{"compound": "bare TiO2 anatase (101) surface", "system": "Si atom (bonded to 4 F, and to O of the surface) of intact adsorbed SiF4, coverage 0.86 per nm²", "method": "HSE06 ΔSCF on r2SCAN+rVV10 geometries", "remark": "its lab check passed, but had no case like this; at best metastable, as a reacted form is lower", "Si 2p3/2 core ionization energy (relative to the vacuum level of the surface with no adsorbate, calibrated using one experimental peak) [eV]": 109.34}
{"compound": "Ru(0001), with a quarter layer of O in hcp hollows (2×2)", "system": "band of the symmetric Ru-O stretch of O bonded to three Ru and Ti (the higher in wavenumber of 2 such; one mode per cell) at the reacting site after the step TiCl4 → TiCl3* + Cl*, 1.0 nm² cell", "method": "r2SCAN+rVV10", "remark": "the product may have lower forms", "⟨d⟩ of the stretching bonds [Å]": 2.181, "axial component of the bond's Cartesian interatomic force constant [eV/Å²]": 2.5}
{"compound": "α-aluminium oxide", "system": "C-C pair (C_O–C_O), charge -1, spin 1/2, about C1 symmetry, nucleus: O with 4 Al at 1.83 to 2.10 Å, 3.56 Å from the atom with the most spin", "method": "r2SCAN on HSE06 geometries", "Voronoi atomic spin population ρ [electrons]": 0.013}
{"compound": "clean Cu(110)", "system": "ordered monolayer of the carboxylic acid C11H5F17O2 (R-COOH → RCOO* + ½ H2, R = 1H,1H,2H,2H-perfluorodecyl), 3.72 molecules per nm², 2 per cell", "method": "rev-vdW-DF2", "remark": "not checked against measurements; a thicker slab binds a little more weakly", "grafting energy per molecule from the vapour onto the ungrafted surface (favourable when negative) [eV]": -1.67, "areal reaction energy ΔE/A (uncoated surface and gas as reference, ΔE < 0 favorable) [eV/nm²]": -6.2}
{"compound": "Hf0.5Zr0.5O2 in the tetragonal P42/nmc phase with 6.25% barium and 12.5% niobium substitution on the cation sublattice", "system": "stress-free, one quasi-random Hf13Zr13Nb4Ba2O64 cell", "method": "GGA-PBEsol", "remark": "not checked against measurements; the tetragonal cell is distorted, and is tetragonal only on average; the cell is held, and may deform if free", "ε∞ (mean)": 5.40}
{"compound": "α-cristobalite SiO2(101) surface with 4.9 single silanol groups per nm²", "system": "band of the torsion of OH bonded to Hf (the higher in wavenumber of 2 such; one mode per cell) at the reacting site before the step O-HfCl(OH)2* + H2O → O-Hf(OH)3* + HCl (earlier: HfCl4 binds at O-H and loses Cl as HCl, then H2O replaces the grafted group's Cl with OH, releasing HCl (twice)), 1.6 nm² cell", "method": "rev-vdW-DF2", "remark": "such values missed their lab check in r2SCAN+rVV10; less sure, as it couples to atoms that were held", "harmonic vibrational wavenumber ν̃ [1/cm]": 428}
{"compound": "clean (100) facet of TiN", "system": "ordered monolayer of the thiol C6H5F9S (R-SH → RS* + ½ H2, R = 1H,1H,2H,2H-perfluorohexyl), 3.74 molecules per nm², 2 per cell", "method": "rev-vdW-DF2", "remark": "this kind of calculation missed its lab check; such tilts were far too large", "mean polar angle of the tail axes w.r.t. the surface normal [degrees]": 29}
{"compound": "(0001)-oriented beta-Si3N4 with surface concentrations of 6.0 NH2/nm2 and 6.0 NH/nm2", "system": "reaction N-Ta(NH2)2(NMe2)2* + NH3 → N-Ta(NH2)3(NMe2)* + HNMe2 (co-reactant's ligand exchange; following N-H* + Ta(NMe2)5 → N-Ta(NMe2)4* + HNMe2 and then N-Ta(NMe2)4* + NH3 → N-Ta(NH2)(NMe2)3* + HNMe2 and then N-Ta(NH2)(NMe2)3* + NH3 → N-Ta(NH2)2(NMe2)2* + HNMe2; the grafted Ta is bonded to one NH of the surface), 1.50 nm² cell", "method": "r2SCAN+rVV10", "remark": "not checked against measurements", "initial-state adsorption energy ΔE_ads (negative if energetically favourable) [eV]": -0.45, "energy of the separated products relative to the separated reactants [eV]": 0.05, "relative energy of the adsorbed product state before desorption (separated reactants = 0) [eV]": 0.11}
{"compound": "Si2CN4", "space_group": "Aea2", "system": "vanadium (V, which isn't a vacancy) on Si's site, with the pure elements as reservoirs", "method": "rev-vdW-DF2 with HSE06 band edges", "remark": "not checked against measurements", "formation energy with the Fermi level at midgap [eV]": 1.75, "stable charge state q at midgap EF [e]": 0.00}
{"compound": "wurtzite aluminum nitride", "space_group": "P63mc, No. 186", "system": "O-Ga pair (O_N–Ga_Al), charge -1, C1 but nearly Cs symmetry", "method": "r²SCAN", "mean separation of the defect's oxygen atom from 3 neighbouring aluminum atoms [Å]": 1.804, "total spin magnetic moment [μ_B]": 0}
{"compound": "O vacancy with 2 N in place of 2 O beside it near the interface of amorphous SiO2 on β-Ga2O3(-201)", "system": "1.0 Å into the β-Ga2O3 from interface 1", "method": "HSE", "remark": "one site in one model", "total spin magnetization in charge state +4 [μ_B]": 2, "Hirshfeld spin on the main spin-bearing atom, N, q = +4 [μ_B]": 0.78}
{"compound": "amorphous In-Zn-O with In:Zn = 5:1", "system": "In atom (neighbours O at 2.10, 2.12, 2.16, 2.17, 2.18 and 2.37 Å; nearest metal Zn at 3.14 Å), defect-free, quenched sample 6", "method": "LAK ΔSCF on r2SCAN geometries", "remark": "not checked against measurements; a learned potential made the glass", "indium 3d core-level binding energy minus its mean value in the film without defects [eV]": -0.38}
{"compound": "periclase (magnesia)", "system": "Ag incorporated on the Mg sublattice, net spin 1 μB at charge +2 and 2 μB at charge +1", "method": "r²SCAN", "remark": "one charge would lose its carrier to a band; such barriers missed their lab check, and real ones can be far lower", "classical h⁺ capture barrier (CCD curve crossing, q_initial = +1) [eV]": 0.32}
{"compound": "RuCl2(CO)2* on Al/Ru-terminated RuAl(110)", "method": "RPBE//rev-vdW-DF2", "remark": "the same calculation in rev-vdW-DF2 missed its lab check", "E_form (ref. Ru(s), CH4(g), H2O(g), HCl(g), H2(g)) [eV]": 1.83}
{"compound": "3C-silicon carbide", "system": "vacancy-B pair (V_C–B_C), 3C polytype, charge 0, spin 1/2, about Cs symmetry, nucleus: C with 4 Si at 1.86 to 1.89 Å, 3.56 Å from the atom with the most spin, mean of 2 alike", "method": "HSE", "isotropic ¹³C hyperfine coupling constant [MHz]": 16.2, "dipolar part of the ¹³C hyperfine interaction, (A∥ − A_iso)/2 [MHz]": 3.14, "Voronoi atomic spin population ρ [electrons]": 0.030, "s contribution to the site's PAW-sphere spin magnetisation [electrons]": 0.003, "Np↑ − Np↓ in the atom's PAW sphere [electrons]": 0.015}
{"compound": "luzonite Ga3AlAs4", "system": "Ge incorporated on the As sublattice, an ordered alloy, in the growth that favours it most, with chemical potentials relative to the elements of 0 eV for Ge and -0.9 eV for As", "method": "r2SCAN with HSE06 band edges", "remark": "not checked against measurements", "formation energy at the VBM for charge state 0 [eV]": 0.98, "formation energy at the VBM for charge state -1 [eV]": 1.11, "formation energy with the Fermi level at midgap [eV]": 0.28}
{"compound": "gaseous RuH(SiHCl2)Cl2(CO)2", "method": "ωB97X-D3(BJ)", "remark": "a species has a lower, rearranged form; a species has a lower isomer", "net dipole moment [D]": 4.25}
{"compound": "hafnium dioxide (HfO2)", "space_group": "Pca21, No. 29", "system": "W incorporated on the Hf sublattice, net spin 1 μB at charge +1 and 2 μB at charge 0", "method": "HISS", "remark": "such barriers missed their lab check, and real ones can be far lower", "classical thermal barrier for electron capture from the 1D configuration-coordinate model, starting charge state +1 [eV]": 1.06, "Marcus electron-capture barrier, q = +1 [eV]": 1.04, "nonradiative hole capture barrier in the Marcus approximation, charge state 0 before capture [eV]": 1.94}
{"compound": "Co substituting for Cu at the Σ5 (310)[001] symmetric tilt grain boundary in θ-CuAl2", "system": "2.2 solute atoms per nm²", "method": "r2SCAN + Landauer transport", "remark": "this method missed its lab check on pure metals' clean boundaries; may include another fault beside the boundary; may not be converged", "solute contribution to the specific grain boundary resistance [fΩ m²]": 0.118, "areal resistance [fΩ m²]": 0.621, "mean electron reflectance [%]": 36.4, "G/A (Landauer) [×10¹⁵ S/m²]": 0.5872}
{"compound": "substitutional Ru on the Cu sublattice at the Al-terminated θ-CuAl2(001)/TiN(001) coincidence interface", "system": "one solute atom per 0.72 nm², matched at 1:4 surface cells, rotated by 0°, TiN strained by 0.3% and 0.3%", "method": "RPBE", "remark": "the same calculation in r2SCAN missed its lab check; an idealized interface, with no sites tried inside the TiN", "Δ(2γ_int) per solute atom in the Rice-Wang model, solute on the CuAl2 fracture surface (negative = embrittling) [eV]": 0.56}
{"compound": "V_O defect in the interface region of a-Y2O3 on a-SiO2", "system": "0.7 Å into the amorphous Y2O3 from interface 1, total charge 0, reaction: the O vacancy + H2 → 2 H on its cations", "method": "r2SCAN + transition-state theory with a kT/h prefactor", "remark": "one path at one site in one model; the H2 is bound to the site; not checked against measurements", "base-10 logarithm of the reverse rate constant (s⁻¹) including zero-point energy at 125 °C": -2.6, "base-10 logarithm of the reverse rate constant (s⁻¹) including zero-point energy at 400 °C": 4.0}
{"compound": "amorphous InGaZnO_x (In/Ga/Zn molar ratio 2/1/3)", "system": "Zn atom (bonded to 4 O; 3.19 Å from the defect) at interstitial H (charge -1; as a hydroxyl; nearest metals Ga at 2.3 Å, In at 2.7 Å, Zn at 2.7 Å, In at 2.9 Å and In at 3.0 Å)", "method": "r²SCAN", "remark": "not checked against measurements; a learned potential made the glass; the structure isn't a minimum in HSE06; it may ionize in a larger cell; metals trap two of the electrons, and in HSE06 such forms are almost never as stable as charge +1; without the cell's charged background, about 0.2 eV higher per unit of positive charge; with the core hole its sign may differ", "Zn 1s BE shift (initial state only) vs. mean Zn BE of the defect-free film [eV]": 0.08, "defect-induced initial-state shift in the Zn 1s binding energy of the same atom [eV]": -0.18}
{"compound": "zinc-blende gallium(III) arsenide", "space_group": "F-43m, No. 216", "system": "diffusion of As-site Se via As vacancies, path: the lowest for long-range travel, charge -2", "method": "GGA-PBEsol", "activation energy for migration [eV]": 2.41}
{"compound": "the reaction Rh(cyclo[CCHCHCHCH])(CH2CHCHCH2)* → Rh(CH2CHCHCH2)* + cyclo[CCHCHCHCH]* on Rh(100)", "method": "harmonic transition-state theory on RPBE//rev-vdW-DF2", "remark": "an adsorbate's ring lies on the surface, and has nearly left its metal", "log10(kf/s⁻¹) at 200 °C": 4.2, "log10(kf/s⁻¹) at 300 °C": 5.7, "log10(kf/s⁻¹) at 400 °C": 6.7}
{"compound": "Zn_Hf point defect close to the interface of amorphous HfO2 on amorphous In3GaZn2O8", "system": "0.9 Å into the amorphous HfO2 from interface 2, at a site bonded to 8 O", "method": "HSE", "remark": "one site in one model; a metastable level; includes a wider rearrangement of the stack; involves a charge at which the stack's own anions bond to each other; not converged with the cell's size; this method missed its lab check; includes rebonding", "1D configuration coordinate offset ΔQ, charge states +2/+1 [amu^½ Å]": 8.4}
{"compound": "product complex of the gas-phase ligand exchange AlH(C2H5)2 + AlH3 → AlH2(C2H5) + AlH2(C2H5)", "system": "singlet", "method": "ωB97X-D3(BJ)", "molar entropy at 298 K and 1 bar referenced to the isolated reactants [J/(mol K)]": -167.1, "Al-Al bond length, additional bond between the reaction partners [Å]": 2.60, "bond order from Mayer analysis of the extra Al···Al contact between the two reacting species": 0.35, "bond length d_Al–H of the additional bond between the two reacting species [Å]": 1.74, "Mayer bond order (MBO) of the additional Al–H bond linking the reactants": 0.47, "net charge of the first reactant fragment from Hirshfeld population analysis [e]": 0.01}
{"compound": "wurtzite GaN", "space_group": "P63mc", "system": "B on Ga's site next to P on N's site, charge +1, spin 1/2, about Cs symmetry, nucleus: N with 1 B at 1.57 Å and 3 Ga at 2.02 to 2.05 Å, 2.83 Å from the atom with the most spin, mean of 2 alike", "method": "HSE", "remark": "this charge is never the stable one", "¹⁴N isotropic hyperfine coupling constant [MHz]": 10.7, "axial part b of the ¹⁴N hyperfine interaction (A∥ = a_iso + 2b) [MHz]": 5.04, "¹⁴N nuclear quadrupole coupling constant [MHz]": -0.96, "asymmetry of the EFG tensor": 0.45, "Voronoi atomic spin population ρ [electrons]": 0.096, "s contribution to the site's PAW-sphere spin magnetisation [electrons]": 0.005}
{"compound": "amorphous InGaZnO_x (In/Ga/Zn molar ratio 3/2/1)", "system": "O atom (bonded to 2 In, 1 Ga and 1 Zn; 3.40 Å from the defect) at interstitial H (charge -1; as H on metal; nearest metals Ga at 1.7 Å, Zn at 1.7 Å, Ga at 2.4 Å, In at 2.9 Å and In at 2.9 Å)", "method": "LAK on r2SCAN geometries", "remark": "such values missed their lab check; a learned potential made the glass; usually not the lowest form at this charge", "¹⁷O quadrupole coupling constant (C_Q) [MHz]": -3.75}
{"compound": "(111) face of germanium with one hydrogen atom chemisorbed on each outermost atom", "system": "band of the antisymmetric Si-C stretch of CH3 bonded to Si (mixed with the rock of CH3 bonded to Si; 2 modes per cell) at the reacting site after the step Ge-H* + SiMe3(NMe2) → Ge-SiMe3* + HNMe2, 1.2 nm² cell", "method": "GGA-PBEsol", "remark": "the product may have lower forms", "intensity-weighted band center in the harmonic approximation [1/cm]": 669}
{"compound": "amorphous In-Ga-Zn oxide (In:Ga:Zn = 1:1:2)", "system": "Zn atom (bonded to 4 O; 3.79 Å from the defect) at an O vacancy (charge +2; the missing O was bonded to 1 In and 2 Ga; nearest metals Ga at 1.8 Å, In at 2.4 Å, Ga at 2.7 Å, Ga at 3.2 Å and In at 3.6 Å)", "method": "HSE06 on r2SCAN geometries", "remark": "such values missed their lab check; a learned potential made the glass", "⁶⁷Zn NQCC (C_Q) [MHz]": 40.4}
{"compound": "Pca2₁ HfO2 with Y on 3.12% and P on 3.12% of the cation sites", "system": "stress-free, one quasi-random Hf30YPO64 cell", "method": "r2SCAN+rVV10", "volume per cation [Å³]": 33.38, "mean polar displacement of the anions from their fluorite sites [Å]": 0.258}
{"compound": "Pca2₁ Hf0.5Zr0.5O2 with Y on 6.25% and Ta on 6.25% of the cation sites", "system": "(001) film at +2% biaxial strain, one quasi-random Hf14Zr14Y2Ta2O64 cell, uniform polarization reversal with oxygen crossing the cation planes, through Pbcm", "method": "DFT-LDA", "remark": "the same calculation in r2SCAN+rVV10 missed its lab check; real films switch at far lower fields", "intrinsic coercive field from max. dE/dP along the path, forward switching [MV/cm]": 15.1, "Ec (intrinsic, max. path slope, backward) [MV/cm]": 15.3}